Simulation summary

gas-phase adduct of Rh(CH2CHCH2)(CO) with CH3CH2I preceding oxidative addition to form Rh(CH2CHCH2)(C2H5)I(CO), in the singlet electronic state by ωB97X-D3(BJ) -> S − S(separated reactants) at 298 K and 1 bar -170.9 J/(mol K), Hirshfeld charge of the first reactant fragment -0.19 e